Compound  Symmetry  Functional  Result
MgAl₂O₄ spinel  -  DFT-r2SCAN  density-of-states mass of the electrons 0.40 mₑ; density-of-states mass of the holes 16.23 mₑ; electrons' least distance to the next band, among the states near their edge 2.79 eV; electron mass in the lightest direction 0.40 mₑ; electron mass in the heaviest direction 0.40 mₑ; distance from the electrons' edge to the other spin's 0.00 eV
MgCdZn₂O₄  I4̄2m, no. 121  DFT-r2SCAN  density-of-states mass of the electrons 0.23 mₑ; density-of-states mass of the holes 2.01 mₑ; electrons' least distance to the next band, among the states near their edge 4.32 eV; electron mass in the lightest direction 0.23 mₑ; electron mass in the heaviest direction 0.24 mₑ; distance from the electrons' edge to the other spin's 0.00 eV
MgBeTe₂  I4̄2d, no. 122  r2SCAN, without spin-orbit coupling, at 300 K  density-of-states mass of the electrons 0.39 mₑ; density-of-states mass of the holes 1.11 mₑ
MgGa₂SiN₄  I4̄2m, no. 121  DFT-r2SCAN  density-of-states mass of the electrons 0.27 mₑ; density-of-states mass of the holes 1.90 mₑ; electrons' least distance to the next band, among the states near their edge 0.70 eV; electron mass in the lightest direction 0.26 mₑ; electron mass in the heaviest direction 0.30 mₑ; distance from the electrons' edge to the other spin's 0.00 eV
olivine-type Ca₂SiS₄  -  DFT-r2SCAN  density-of-states mass of the electrons 2.14 mₑ; density-of-states mass of the holes 3.17 mₑ; electrons' least distance to the next band, among the states near their edge 0.00 eV; electron mass in the lightest direction 0.71 mₑ; electron mass in the heaviest direction 11.24 mₑ; distance from the electrons' edge to the other spin's 0.00 eV
HgGa2Te2  R-3m  DFT-r2SCAN  density-of-states mass of the electrons 0.52 mₑ; density-of-states mass of the holes 0.46 mₑ; mean hole mass in r2SCAN 0.26 mₑ; electrons' least distance to the next band, among the states near their edge 0.62 eV; electron mass in the lightest direction 0.19 mₑ; electron mass in the heaviest direction 0.30 mₑ
GaAl₂N₃  Cm, no. 8  a calculation of effective masses (r2SCAN on HSE06's structure, without spin-orbit coupling)  density-of-states mass of the electrons 0.28 mₑ; density-of-states mass of the holes 3.23 mₑ; mean hole mass 1.86 mₑ; electrons' least distance to the next band, among the states near their edge 1.72 eV; electron mass in the lightest direction 0.28 mₑ; electron mass in the heaviest direction 0.29 mₑ
Mg₂ZnO₃  Immm, no. 71  DFT-r2SCAN  density-of-states mass of the electrons 0.33 mₑ; density-of-states mass of the holes 9.12 mₑ; electron mass in the lightest direction 0.33 mₑ; electron mass in the heaviest direction 0.33 mₑ; distance from the electrons' edge to the other spin's 0.00 eV; holes' least distance to the next band, among the states near their edge 0.21 eV
CdZn₂Te₃  Cc, no. 9  r2SCAN+rVV10, without spin-orbit coupling, at 300 K  density-of-states mass of the electrons 0.11 mₑ; density-of-states mass of the holes 1.35 mₑ
Ga₃SiCN₃  Pm, no. 6  r2SCAN+rVV10  density-of-states mass of the electrons 0.26 mₑ; density-of-states mass of the holes 1.14 mₑ; electrons' least distance to the next band, among the states near their edge 1.67 eV; electron mass in the lightest direction 0.23 mₑ; electron mass in the heaviest direction 0.29 mₑ; distance from the electrons' edge to the other spin's 0.00 eV
calcite-type GaBO₃  R3̄c, no. 167  DFT-r2SCAN  density-of-states mass of the electrons 0.66 mₑ; density-of-states mass of the holes 9.99 mₑ; electrons' least distance to the next band, among the states near their edge 2.19 eV; electron mass in the lightest direction 0.45 mₑ; electron mass in the heaviest direction 1.49 mₑ; distance from the electrons' edge to the other spin's 0.00 eV
BaY₂NiO₅  Immm, no. 71  r2SCAN+U+rVV10, without spin-orbit coupling, at 300 K  density-of-states mass of the electrons 0.78 mₑ; density-of-states mass of the holes 2.54 mₑ
orthorhombic CaBi₂Ta₂O₉  -  r2SCAN+rVV10  density-of-states mass of the electrons 1.43 mₑ; density-of-states mass of the holes 8.67 mₑ; electrons' least distance to the next band, among the states near their edge 0.03 eV; electron mass in the lightest direction 0.51 mₑ; electron mass in the heaviest direction 47.91 mₑ; distance from the electrons' edge to the other spin's 0.00 eV
Ba₃TiO₅  I4/mcm, no. 140  DFT-r2SCAN  density-of-states mass of the electrons 1.93 mₑ; density-of-states mass of the holes 8.32 mₑ; electrons' least distance to the next band, among the states near their edge 0.46 eV; electron mass in the lightest direction 1.15 mₑ; electron mass in the heaviest direction 1.82 mₑ; distance from the electrons' edge to the other spin's 0.00 eV
SrZn₄O₅  P3m1, no. 156  DFT-r2SCAN  density-of-states mass of the electrons 0.42 mₑ; density-of-states mass of the holes 2.60 mₑ; electrons' least distance to the next band, among the states near their edge 0.67 eV; electron mass in the lightest direction 0.26 mₑ; electron mass in the heaviest direction 5.33 mₑ; distance from the electrons' edge to the other spin's 0.00 eV
ZrGeTe4  Cmc21  DFT-r2SCAN  density-of-states mass of the electrons 0.66 mₑ; density-of-states mass of the holes 0.55 mₑ; mean hole mass in r2SCAN 0.50 mₑ; electrons' least distance to the next band, among the states near their edge 0.00 eV; electron mass in the lightest direction 0.34 mₑ; electron mass in the heaviest direction 0.47 mₑ